Relaxed structures from a DFT study of a free-standing (100) film of 6 cation layers cut from polar orthorhombic (Pca21) HfO2; polar axis c, 1×2 cell, bare, doped with 1 La for Hf and 1 F for O per 51 Å² cell

They can include metastable forms, forms that only their symmetry keeps from distorting, and reference structures, such as a clean host or a free molecule. Many lattices were held, and may come from another functional. Learned potentials proposed many of the starting structures, and made any amorphous part.

A film (1 F, 23 Hf, 1 La and 47 O atoms), relaxed in r2SCAN+rVV10:
72
Lattice="5.0147 0 0 0 10.0762 0 0 0 29.5" pbc="T T F"
O 2.489 2.439 7.027
O 2.486 7.472 7.025
O 0.038 0.093 7.214
O 0.037 5.129 7.217
Hf 1.302 3.717 7.961
Hf 1.301 8.754 7.957
Hf 3.728 1.266 8.137
Hf 3.726 6.304 8.137
O 4.804 2.818 8.838
O 4.8 7.858 8.831
O 2.413 4.981 9.071
O 2.415 10.018 9.064
O 2.393 2.477 9.614
O 2.39 7.515 9.61
O 4.771 0.378 9.932
O 4.771 5.418 9.936
Hf 3.707 3.743 10.543
Hf 3.705 8.781 10.539
Hf 1.317 1.245 10.853
Hf 1.322 6.28 10.853
O 0.313 8.002 11.447
O 0.315 2.97 11.453
O 2.678 5.005 11.832
O 2.671 10.043 11.825
O 2.689 2.494 12.184
O 2.691 7.531 12.177
O 0.318 0.471 12.601
O 0.327 5.51 12.608
Hf 1.345 3.746 13.175
Hf 1.34 8.786 13.167
Hf 3.689 1.235 13.495
Hf 3.696 6.277 13.492
O 4.706 2.999 14.067
O 4.696 8.045 14.06
O 2.347 5.012 14.503
O 2.338 10.05 14.496
O 2.341 2.494 14.797
O 2.331 7.533 14.778
O 4.697 0.489 15.23
O 4.705 5.524 15.238
Hf 3.704 3.756 15.799
Hf 3.685 8.79 15.794
Hf 1.32 1.243 16.129
Hf 1.355 6.263 16.115
O 0.337 3.018 16.709
O 0.325 8.018 16.684
O 2.704 5.023 17.123
O 2.674 10.058 17.101
O 2.716 7.525 17.409
O 2.699 2.517 17.454
O 0.286 0.424 17.828
O 0.348 5.538 17.883
Hf 1.315 8.744 18.409
Hf 1.395 3.834 18.454
Hf 3.684 1.214 18.704
Hf 3.717 6.306 18.807
O 4.901 2.827 19.372
O 4.718 8.028 19.419
O 2.264 0.037 19.617
O 2.527 4.948 19.734
O 2.287 7.572 20.052
O 2.495 2.464 20.188
O 4.626 0.415 20.509
O 4.868 5.375 20.483
Hf 3.902 3.725 21.01
Hf 3.514 8.906 21.06
Hf 1.237 1.251 21.22
La 1.219 6.488 21.811
O 0.193 2.719 22.11
O 2.157 9.901 22.214
O 4.321 7.623 22.281
F 2.765 4.607 22.475

A film (1 F, 23 Hf, 1 La and 47 O atoms), relaxed in r2SCAN+rVV10:
72
Lattice="5.0147 0 0 0 10.0762 0 0 0 29.4" pbc="T T F"
O 2.488 2.408 6.983
O 2.481 7.436 6.982
O 0.036 0.058 7.164
O 0.031 5.092 7.176
Hf 1.3 3.683 7.919
Hf 1.297 8.72 7.912
Hf 3.728 1.231 8.089
Hf 3.721 6.268 8.095
O 4.805 2.78 8.798
O 4.797 7.821 8.785
O 2.409 4.946 9.031
O 2.416 9.983 9.013
O 2.393 2.442 9.568
O 2.387 7.479 9.571
O 4.775 0.336 9.878
O 4.768 5.381 9.894
Hf 3.704 3.708 10.502
Hf 3.705 8.746 10.493
Hf 1.316 1.208 10.802
Hf 1.316 6.244 10.813
O 0.306 2.925 11.417
O 0.309 7.965 11.403
O 2.671 4.969 11.795
O 2.67 10.009 11.768
O 2.688 2.462 12.136
O 2.684 7.495 12.144
O 0.317 0.427 12.542
O 0.315 5.469 12.566
Hf 1.342 3.712 13.134
Hf 1.336 8.748 13.125
Hf 3.697 1.202 13.438
Hf 3.681 6.233 13.457
O 4.713 2.958 14.046
O 4.701 7.989 14.016
O 2.353 10.013 14.424
O 2.333 4.975 14.477
O 2.343 2.465 14.736
O 2.329 7.489 14.763
O 4.718 0.426 15.153
O 4.697 5.483 15.194
Hf 3.703 8.75 15.742
Hf 3.696 3.723 15.769
Hf 1.335 1.199 16.05
Hf 1.316 6.227 16.106
O 0.289 2.909 16.708
O 0.326 7.977 16.664
O 2.687 10.027 17.01
O 2.666 4.988 17.111
O 2.701 2.484 17.35
O 2.714 7.507 17.415
O 0.308 0.363 17.742
O 0.225 5.388 17.807
Hf 1.374 3.742 18.432
Hf 1.375 8.793 18.351
Hf 3.765 1.281 18.638
Hf 3.639 6.2 18.756
O 4.971 7.74 19.396
O 2.412 0.039 19.546
O 0.024 2.681 19.458
O 2.147 5.153 19.713
O 2.559 2.551 19.972
O 2.467 7.673 20.099
O 4.79 0.287 20.357
O 4.566 5.41 20.51
Hf 1.274 1.393 21.026
Hf 0.964 6.661 21.018
Hf 3.58 9.044 21.144
La 3.609 3.779 21.639
O 4.901 7.903 22.106
O 2.47 0.241 22.162
O 0.609 2.801 22.198
F 2.09 5.709 22.418

A film (1 F, 23 Hf, 1 La and 47 O atoms), relaxed in r2SCAN+rVV10:
72
Lattice="5.0147 0 0 0 10.0762 0 0 0 29.5" pbc="T T F"
O 2.487 2.422 7.019
O 2.485 7.455 7.018
O 0.036 0.074 7.206
O 0.035 5.111 7.209
Hf 1.3 3.699 7.954
Hf 1.299 8.737 7.95
Hf 3.726 1.248 8.129
Hf 3.725 6.286 8.13
O 4.803 2.799 8.83
O 4.799 7.839 8.826
O 2.412 4.962 9.063
O 2.413 10 9.055
O 2.392 2.458 9.606
O 2.389 7.497 9.605
O 4.77 0.359 9.923
O 4.77 5.398 9.927
Hf 3.705 3.725 10.535
Hf 3.703 8.763 10.533
Hf 1.315 1.227 10.844
Hf 1.32 6.262 10.846
O 0.313 2.951 11.446
O 0.308 7.982 11.442
O 2.675 4.987 11.824
O 2.667 10.025 11.816
O 2.688 2.476 12.175
O 2.686 7.513 12.173
O 0.314 0.451 12.59
O 0.323 5.491 12.599
Hf 1.344 3.729 13.167
Hf 1.334 8.767 13.161
Hf 3.688 1.216 13.486
Hf 3.695 6.261 13.486
O 4.707 2.977 14.061
O 4.691 8.027 14.056
O 2.347 4.996 14.496
O 2.334 10.034 14.484
O 2.339 2.479 14.784
O 2.323 7.516 14.776
O 4.695 0.466 15.22
O 4.707 5.504 15.228
Hf 3.702 3.741 15.789
Hf 3.674 8.773 15.79
Hf 1.321 1.223 16.113
Hf 1.354 6.242 16.116
O 0.33 2.993 16.709
O 0.304 7.988 16.689
O 2.706 5.006 17.116
O 2.667 10.043 17.086
O 2.705 2.505 17.428
O 2.697 7.51 17.411
O 0.286 0.401 17.813
O 0.339 5.515 17.877
Hf 1.396 3.806 18.443
Hf 1.287 8.72 18.401
Hf 3.705 1.23 18.684
Hf 3.727 6.303 18.812
O 4.969 2.763 19.398
O 4.674 8.052 19.426
O 2.272 0.027 19.587
O 2.481 4.972 19.731
O 2.524 2.476 20.134
O 2.252 7.569 20.068
O 4.611 0.405 20.505
O 4.822 5.419 20.483
Hf 3.393 8.989 20.991
Hf 3.837 3.777 21.088
Hf 1.186 1.362 21.168
La 1.428 6.163 21.813
O 0.207 2.769 22.122
O 2.143 10.009 22.177
F 4.088 7.622 22.324
O 2.779 4.629 22.482

A film (1 F, 23 Hf, 1 La and 47 O atoms), relaxed in r2SCAN+rVV10:
72
Lattice="5.0147 0 0 0 10.0762 0 0 0 29.6" pbc="T T F"
O 4.831 1.095 7.023
O 4.83 6.13 7.028
O 2.291 3.418 7.26
O 2.29 8.453 7.262
Hf 1.07 4.897 7.937
Hf 1.07 9.936 7.933
Hf 3.613 2.233 8.173
Hf 3.612 7.27 8.176
O 4.847 3.674 8.791
O 4.845 8.714 8.786
O 2.521 0.691 9.096
O 2.52 5.728 9.102
O 0.032 1.049 9.637
O 0.031 6.086 9.642
O 2.713 3.066 10.009
O 2.718 8.101 10.014
Hf 3.925 4.623 10.547
Hf 3.927 9.662 10.543
Hf 1.426 1.844 10.923
Hf 1.427 6.88 10.927
O 0.192 3.376 11.439
O 0.201 8.42 11.43
O 2.483 0.287 11.866
O 2.483 5.323 11.875
O 4.967 0.724 12.256
O 4.966 5.76 12.261
O 2.258 2.672 12.716
O 2.253 7.704 12.725
Hf 1.028 4.234 13.209
Hf 1.03 9.276 13.203
Hf 3.544 1.424 13.609
Hf 3.538 6.452 13.614
O 4.768 2.978 14.106
O 4.758 8.017 14.084
O 2.471 4.908 14.578
O 2.48 9.952 14.56
O 0.001 0.325 14.908
O 5.006 5.356 14.909
O 2.711 2.261 15.384
O 2.716 7.287 15.405
Hf 3.936 3.819 15.886
Hf 3.935 8.86 15.857
Hf 1.441 1.005 16.282
Hf 1.426 6.028 16.281
O 0.196 2.555 16.788
O 0.193 7.588 16.758
O 2.482 4.5 17.245
O 2.512 9.543 17.213
O 4.946 4.961 17.578
O 5.003 9.958 17.578
O 2.326 1.883 18.026
O 2.224 6.855 18.091
Hf 1.056 3.441 18.548
Hf 0.983 8.373 18.54
Hf 3.577 0.618 18.882
Hf 3.533 5.611 19.017
O 4.976 2.013 19.471
O 4.682 7.231 19.521
O 2.379 9.236 19.793
O 2.529 4.032 19.886
O 0.024 4.518 20.191
O 4.885 9.59 20.383
O 2.806 1.477 20.698
O 2.57 6.54 20.791
Hf 3.997 3.006 21.168
Hf 3.596 8.167 21.201
Hf 1.325 0.46 21.43
La 1.388 5.134 22.055
O 0.457 2.081 22.206
F 4.927 7.254 22.44
O 2.412 9.226 22.429
O 3.341 4.211 22.577

A film (1 F, 23 Hf, 1 La and 47 O atoms), relaxed in r2SCAN+rVV10:
72
Lattice="5.0147 0 0 0 10.0762 0 0 0 29.5" pbc="T T F"
O 2.487 2.414 6.984
O 2.488 7.457 6.982
O 0.038 0.074 7.184
O 0.039 5.113 7.179
Hf 1.303 3.695 7.918
Hf 1.304 8.733 7.922
Hf 3.725 1.247 8.101
Hf 3.725 6.285 8.097
O 4.798 2.804 8.788
O 4.798 7.841 8.791
O 2.411 4.961 9.029
O 2.41 10 9.038
O 2.391 2.457 9.569
O 2.388 7.496 9.565
O 4.765 0.368 9.906
O 4.764 5.404 9.899
Hf 3.711 3.719 10.5
Hf 3.706 8.758 10.502
Hf 1.329 1.218 10.816
Hf 1.323 6.259 10.81
O 0.331 2.956 11.397
O 0.319 7.989 11.405
O 2.677 4.979 11.79
O 2.682 10.016 11.805
O 2.704 2.463 12.137
O 2.688 7.507 12.124
O 0.337 0.465 12.576
O 0.33 5.495 12.569
Hf 1.35 3.72 13.12
Hf 1.342 8.763 13.134
Hf 3.693 6.261 13.443
Hf 3.696 1.199 13.468
O 4.693 2.988 13.999
O 4.674 8.045 13.997
O 2.338 4.992 14.462
O 2.34 10.024 14.489
O 2.332 2.468 14.732
O 2.315 7.511 14.712
O 4.708 0.485 15.229
O 4.679 5.528 15.204
Hf 3.699 3.733 15.715
Hf 3.685 8.75 15.769
Hf 1.365 1.215 16.096
Hf 1.349 6.269 16.065
O 0.363 3.071 16.607
O 0.329 8.01 16.603
O 2.791 0 17.127
O 2.676 4.934 17.101
O 2.795 7.402 17.321
O 2.686 2.488 17.372
O 0.357 5.532 17.847
O 0.402 0.752 17.908
Hf 1.302 3.714 18.4
Hf 3.649 6.073 18.622
La 1.338 8.791 18.648
Hf 3.694 1.322 18.688
O 4.601 3.084 19.26
F 4.304 7.896 19.405
O 2.274 5.056 19.68
O 2.662 0.105 19.929
O 2.246 2.558 20.117
O 4.694 5.434 20.477
O 0.05 0.014 20.583
O 2.255 7.591 20.667
Hf 3.622 3.826 21.094
Hf 1.337 1.219 21.386
Hf 3.629 8.905 21.442
Hf 1.182 6.195 21.521
O 4.908 2.56 21.949
O 2.37 4.817 22.323
O 4.902 7.58 22.251
O 2.503 0.071 22.518

A film (1 F, 23 Hf, 1 La and 47 O atoms), relaxed in r2SCAN+rVV10:
72
Lattice="5.0147 0 0 0 10.0762 0 0 0 29.5" pbc="T T F"
O 2.466 2.388 7.011
O 2.48 7.442 7.02
O 0.02 0.048 7.213
O 0.025 5.093 7.204
Hf 1.284 3.672 7.946
Hf 1.291 8.715 7.956
Hf 3.708 1.225 8.128
Hf 3.716 6.264 8.129
O 4.772 2.785 8.814
O 4.798 7.812 8.834
O 2.399 4.94 9.05
O 2.395 9.981 9.072
O 2.358 2.441 9.592
O 2.387 7.475 9.606
O 4.752 0.345 9.932
O 4.756 5.374 9.928
Hf 3.676 3.701 10.526
Hf 3.702 8.738 10.538
Hf 1.317 1.191 10.844
Hf 1.305 6.244 10.842
O 0.28 2.91 11.439
O 0.323 7.983 11.443
O 2.642 4.957 11.816
O 2.673 9.997 11.83
O 2.665 2.45 12.147
O 2.696 7.484 12.178
O 0.328 0.437 12.612
O 0.299 5.483 12.588
Hf 1.292 3.705 13.138
Hf 1.352 8.734 13.166
Hf 3.703 1.223 13.475
Hf 3.687 6.234 13.515
O 4.616 3.015 14.048
O 4.711 7.999 14.058
O 2.306 4.973 14.489
O 2.355 10.014 14.498
O 2.215 2.47 14.706
O 2.343 7.498 14.794
O 4.687 0.493 15.241
O 4.689 5.5 15.251
Hf 3.516 3.773 15.755
Hf 3.719 8.745 15.794
Hf 1.435 1.109 16.067
Hf 1.306 6.295 16.196
F 0.278 2.975 16.571
O 0.388 8.163 16.7
O 2.669 5.033 17.116
O 2.73 9.973 17.114
O 2.752 2.383 17.218
O 2.683 7.53 17.493
O 0.444 0.623 17.881
O 0.264 5.682 17.865
Hf 1.382 8.855 18.523
Hf 3.749 1.219 18.686
La 1.279 3.729 18.772
Hf 3.724 6.385 18.851
O 4.138 3.01 19.446
O 4.72 8.105 19.367
O 2.429 0.118 19.683
O 2.448 5.265 19.926
O 2.312 7.731 20.233
O 4.829 0.471 20.531
O 4.88 5.327 20.577
O 2.031 2.712 20.88
Hf 3.643 9.025 21.186
Hf 3.567 3.951 21.407
Hf 1.268 6.419 21.422
Hf 1.063 1.329 21.787
O 4.943 7.813 22.089
O 4.709 2.666 22.426
O 2.414 10.044 22.398
O 2.43 5.245 22.489

A film (1 F, 23 Hf, 1 La and 47 O atoms), relaxed in r2SCAN+rVV10:
72
Lattice="5.0147 0 0 0 10.0762 0 0 0 29.7" pbc="T T F"
O 2.622 1.747 7
O 2.62 6.785 7.002
O 0.145 4.453 7.221
O 0.147 9.494 7.222
Hf 1.371 2.985 7.909
Hf 1.371 8.025 7.91
Hf 3.846 0.605 8.14
Hf 3.845 5.641 8.14
O 2.606 4.209 8.773
O 2.607 9.249 8.773
O 4.942 2.138 9.061
O 4.941 7.175 9.057
O 2.421 1.793 9.618
O 2.42 6.832 9.623
O 4.762 4.795 9.965
O 4.766 9.833 9.965
Hf 3.54 3.253 10.522
Hf 3.543 8.292 10.521
Hf 1.029 0.979 10.891
Hf 1.023 6.02 10.891
O 2.271 4.504 11.432
O 2.278 9.543 11.436
O 4.988 2.529 11.824
O 4.983 7.568 11.818
O 2.501 2.11 12.239
O 2.486 7.152 12.254
O 0.176 0.14 12.674
O 0.16 5.17 12.669
Hf 1.404 3.619 13.182
Hf 1.417 8.677 13.191
Hf 3.927 1.403 13.585
Hf 3.906 6.415 13.574
O 2.628 4.907 14.119
O 2.671 9.944 14.136
O 4.975 2.938 14.511
O 4.979 7.943 14.478
O 2.46 2.478 14.885
O 2.46 7.559 14.93
O 4.812 0.533 15.35
O 4.74 5.576 15.365
Hf 3.477 4.03 15.872
Hf 3.565 9.083 15.857
Hf 1.031 6.799 16.212
Hf 1.078 1.772 16.281
O 2.281 5.358 16.829
O 2.481 0.276 16.954
O 0.107 8.438 17.026
O 4.919 3.284 17.124
O 2.351 3.006 17.489
O 2.567 7.84 17.77
O 0.104 6.032 18.045
O 0.456 0.903 18.093
Hf 1.195 4.41 18.494
Hf 1.239 9.237 18.507
La 3.717 1.925 18.991
Hf 3.722 6.881 19.205
O 2.612 5.251 19.684
O 4.874 8.504 19.792
F 2.508 0.085 19.895
O 0.029 3.573 19.9
O 2.565 7.854 20.769
O 4.848 6 20.864
O 4.95 0.819 21.011
O 2.556 2.818 20.958
Hf 3.788 4.336 21.518
Hf 3.822 9.35 21.606
Hf 1.251 6.873 21.873
Hf 1.226 1.864 22.018
O 2.485 0.388 22.603
O 2.469 5.489 22.555
O 5 3.279 22.7
O 0.04 8.246 22.681

A film (1 F, 23 Hf, 1 La and 47 O atoms), relaxed in r2SCAN+rVV10:
72
Lattice="5.0147 0 0 0 10.0762 0 0 0 29.6" pbc="T T F"
O 2.582 2.477 7.019
O 2.514 7.496 7.01
O 0.097 0.152 7.202
O 0.08 5.166 7.221
Hf 1.351 3.745 7.915
Hf 1.314 8.774 7.935
Hf 3.797 1.307 8.145
Hf 3.771 6.365 8.129
O 4.927 2.825 8.934
O 2.525 4.964 8.935
O 4.79 7.947 8.873
O 2.495 10.019 8.945
O 2.458 2.501 9.625
O 2.354 7.537 9.61
O 4.799 0.428 9.969
O 4.808 5.508 9.965
Hf 3.671 3.878 10.515
Hf 3.575 8.915 10.525
Hf 1.188 1.535 10.865
Hf 1.238 6.466 10.952
O 0.24 3.197 11.569
O 0.061 8.069 11.579
O 2.645 5.129 11.697
O 2.569 0.225 11.769
O 2.489 7.855 12.152
O 2.603 2.682 12.284
O 0.215 0.73 12.634
O 0.628 5.73 12.852
Hf 1.195 9.099 13.107
Hf 1.286 3.894 13.334
Hf 3.562 1.397 13.549
La 3.626 6.444 13.557
O 4.582 3.245 14.175
O 4.81 8.388 14.293
O 2.292 0.03 14.544
O 2.266 2.5 14.921
O 2.229 4.977 14.919
O 4.59 0.773 15.328
O 2.488 7.603 15.352
F 4.741 5.497 15.618
Hf 3.591 3.67 16.025
Hf 3.807 8.994 15.975
Hf 1.294 1.251 16.248
Hf 1.479 6.297 16.513
O 0.316 3.009 16.857
O 0.18 7.911 16.955
O 2.53 9.992 17.273
O 2.789 4.955 17.436
O 2.639 2.414 17.623
O 0.111 0.336 17.838
O 0.333 5.405 18.141
O 2.466 7.386 18.053
Hf 1.268 3.698 18.668
Hf 1.136 8.808 18.661
Hf 3.622 1.106 18.945
Hf 3.693 6.124 19.115
O 4.756 2.735 19.538
O 4.845 7.724 19.697
O 2.431 9.816 19.879
O 2.386 4.798 19.996
O 2.418 2.259 20.425
O 4.9 0.079 20.501
O 4.822 5.136 20.78
O 2.606 7.208 20.785
Hf 3.73 3.575 21.405
Hf 3.841 8.632 21.446
Hf 1.335 0.986 21.524
Hf 1.346 6 21.699
O 0.036 2.345 22.268
O 0.15 7.502 22.411
O 2.599 9.884 22.478
O 2.497 4.647 22.59

A film (1 F, 23 Hf, 1 La and 47 O atoms), relaxed in r2SCAN+rVV10:
72
Lattice="5.0147 0 0 0 10.0762 0 0 0 29.5" pbc="T T F"
O 2.359 2.116 6.992
O 0.099 5.054 7.139
O 2.595 7.447 7.108
O 4.974 9.908 7.355
Hf 1.236 3.512 7.864
Hf 3.809 6.16 8.139
Hf 1.327 8.592 8.08
Hf 3.653 1.092 8.176
O 4.63 2.722 8.708
O 2.538 4.736 8.747
O 4.957 7.615 9.096
O 2.328 9.894 9.259
O 2.156 2.366 9.554
O 2.498 7.361 9.698
O 4.817 5.191 9.888
O 4.669 0.364 10.041
Hf 3.49 3.678 10.399
Hf 3.677 8.717 10.676
Hf 1.352 1.061 10.921
Hf 1.103 6.388 10.863
F 0.197 2.856 11.301
O 2.422 4.973 11.462
O 0.369 8.234 11.582
O 2.746 2.369 12.046
O 2.69 9.95 11.989
O 2.664 7.473 12.371
O 0.111 5.77 12.566
O 0.377 0.631 12.765
La 1.336 3.867 13.325
Hf 1.408 8.845 13.359
Hf 3.674 1.3 13.63
Hf 3.777 6.485 13.807
O 4.406 3.109 14.122
O 4.741 8.2 14.28
O 2.347 0.056 14.671
O 2.488 5.221 14.793
O 2.377 7.691 15.048
O 2.334 2.508 15.101
O 4.704 0.6 15.409
O 4.892 5.513 15.36
Hf 3.695 3.82 15.984
Hf 3.731 8.951 16.047
Hf 1.331 1.293 16.362
Hf 1.42 6.348 16.36
O 0.309 3.055 16.888
O 0.327 8.09 16.9
O 2.669 0.044 17.344
O 2.742 5.075 17.35
O 2.646 2.544 17.742
O 2.689 7.593 17.723
O 0.342 5.566 18.049
O 0.265 0.471 18.059
Hf 1.311 3.841 18.662
Hf 1.311 8.853 18.67
Hf 3.693 1.286 19.005
Hf 3.721 6.308 18.987
O 4.797 2.938 19.592
O 4.787 7.977 19.601
O 2.382 0.002 19.915
O 2.41 5.03 19.914
O 2.45 2.491 20.506
O 2.435 7.534 20.47
O 4.801 0.348 20.7
O 4.829 5.374 20.672
Hf 3.748 3.83 21.399
Hf 3.739 8.861 21.395
Hf 1.311 1.233 21.581
Hf 1.317 6.277 21.57
O 0.059 2.659 22.322
O 0.048 7.683 22.315
O 2.515 5.009 22.504
O 2.493 10.02 22.508

A film (1 F, 23 Hf, 1 La and 47 O atoms), relaxed in r2SCAN+rVV10:
72
Lattice="5.0147 0 0 0 10.0762 0 0 0 29.8" pbc="T T F"
O 2.48 2.637 6.977
O 0.046 0.39 7.054
O 0.149 5.467 7.114
O 2.583 7.743 7.077
Hf 1.325 4.002 7.837
Hf 1.306 9.094 7.783
Hf 3.767 1.545 8.072
Hf 3.857 6.58 8.136
O 4.833 3.118 8.741
O 2.588 0.048 8.845
O 2.651 5.1 8.784
O 5.005 8.126 8.871
O 2.451 2.604 9.686
O 4.898 0.657 9.828
O 2.641 7.583 9.848
O 4.936 5.656 9.909
Hf 3.721 4.064 10.412
Hf 3.799 9.16 10.438
Hf 1.264 1.593 11.002
Hf 1.299 6.671 10.974
O 0.111 3.166 11.499
O 2.424 5.097 11.568
O 0.122 8.248 11.631
O 2.405 9.962 11.664
O 2.523 2.359 12.48
O 0.108 0.7 12.683
F 4.905 5.866 12.651
O 2.275 7.427 12.834
Hf 1.233 9.167 13.263
La 1.34 4.054 13.489
Hf 3.679 1.494 13.865
Hf 3.669 6.742 14.129
O 4.473 3.239 14.374
O 4.842 8.324 14.451
O 2.423 0.051 14.668
O 2.529 5.313 15.036
O 4.988 5.604 15.389
O 4.854 0.693 15.453
O 2.434 2.595 15.491
O 2.655 7.678 15.666
Hf 3.842 4.051 16.19
Hf 3.92 9.167 16.262
Hf 1.364 1.337 16.614
Hf 1.432 6.334 16.643
O 0.187 7.911 17.13
O 0.125 2.869 17.157
O 2.479 9.907 17.516
O 2.508 4.819 17.598
O 4.981 0.204 18.037
O 0.009 5.285 18.044
O 2.292 2.224 18.323
O 2.317 7.251 18.359
Hf 1.03 3.72 18.932
Hf 1.033 8.735 18.924
Hf 3.536 0.972 19.285
Hf 3.553 5.983 19.304
O 4.767 2.493 19.862
O 4.774 7.529 19.863
O 2.409 4.54 20.21
O 2.419 9.585 20.17
O 4.927 4.876 20.784
O 4.931 9.916 20.773
O 2.582 1.93 21.018
O 2.593 6.962 21.034
Hf 3.828 3.347 21.687
Hf 3.838 8.386 21.678
Hf 1.354 0.703 21.9
Hf 1.363 5.737 21.912
O 0.126 2.157 22.607
O 0.132 7.199 22.606
O 2.605 4.492 22.823
O 2.602 9.534 22.8
